Computed values

r2SCAN gives YSc$_{4}$Mn$_{5}$ in P4/mmm, no. 123 (remark: doubtful: it includes the strain energy of another functional's geometry) a formation energy of 0.08 eV/atom.
MS-B86bl predicts that Re$_{5}$In in Cmmm, no. 65 has a formation energy of 0.38 eV/atom.
mBEEF predicts that PdPt$_{2}$Si$_{4}$ in R$\bar{3}$m, no. 166 (remark: doubtful: it includes the strain energy of another functional's geometry) has a formation energy of -0.49 eV/atom.
PBEsol gives ordered SnPbS0.5Se0.5Te in R3m a formation energy of -0.40 eV/atom.
PBEsol gives UPdSn in P63/mmc a formation energy of -0.38 eV/atom.
BLYP gives Cs2IrCl2Br4 in I4/mmm, no. 139 (remark: doubtful: it includes the strain energy of another functional's geometry) a formation energy of -1.27 eV/atom.
SOGGA gives SrCaF4 in Cmcm (remark: doubtful: it includes the strain energy of another functional's geometry) a formation energy of -3.75 eV/atom.
PET-OMat-S (machine-learned potential) predicts that thiospinel CuCr$_{2}$S$_{4}$ (started as I41/amd) has a formation energy of -0.64 eV/atom.
MACE-MPA-0 (machine-learned potential) predicts that Cu$_{6}$SnO$_{8}$ in Fm$\bar{3}$m, no. 225 has a formation energy of -0.93 eV/atom.
MACE-MPA-0 (machine-learned potential) gives Ti$_{3}$Pd$_{3}$Si$_{2}$Ge in P$\bar{6}$, no. 174 a formation energy of -0.76 eV/atom.
AM05 gives TiPd7 in P-6m2 (remark: doubtful: it includes the strain energy of another functional's geometry) a formation energy of -0.33 eV/atom.
r2SCAN gives BaVO$_{2}$H in P4/mmm, no. 123 a formation energy of -2.23 eV/atom.
HSE06 predicts that Cd$_{2}$Pd$_{6}$B in Fm$\bar{3}$m, no. 225 (remark: doubtful: it includes the strain energy of another functional's geometry) has a formation energy of -0.55 eV/atom.
WC predicts that AgPtIn$_{3}$ in P2/m, no. 10 (remark: doubtful: it includes the strain energy of another functional's geometry) has a formation energy of -0.24 eV/atom.
optB88-vdW gives intermetallic Ti4IrNiAl6 in Imm2, no. 44 (remark: doubtful: it includes the strain energy of another functional's geometry) a formation energy of -0.53 eV/atom.
HSE06 predicts that KZnCl$_{3}$ in Pm$\bar{3}$m, no. 221 has a formation energy of -1.56 eV/atom.
mBEEF predicts that PbSeS in P4/mbm has a formation energy of -0.27 eV/atom.
HSE06 gives YNi$_{2}$P$_{2}$ in Fddd, no. 70 a formation energy of -1.03 eV/atom.
PET-OMAD-S (machine-learned potential) predicts that In$_{6}$N$_{3}$PAs$_{2}$ in P3m1, no. 156 has a formation energy of 0.09 eV/atom.
AM05 gives Ta$_{2}$Ir$_{3}$Co$_{3}$ in Pm, no. 6 (remark: doubtful: it includes the strain energy of another functional's geometry) a formation energy of -0.48 eV/atom.
r2SCAN gives HfWN in P4/nmm a formation energy of -1.21 eV/atom.
PET-OMat-S (machine-learned potential) predicts that B2 MoW has a formation energy of -0.01 eV/atom.
HSE06 gives Ca$_{2}$HfZrSb$_{4}$ in P2/m, no. 10 (remark: doubtful: it includes the strain energy of another functional's geometry) a formation energy of -0.90 eV/atom.
HSE06 predicts that RuCrSb2 in Pmc21 (remark: doubtful: it includes the strain energy of another functional's geometry) has a formation energy of -0.20 eV/atom.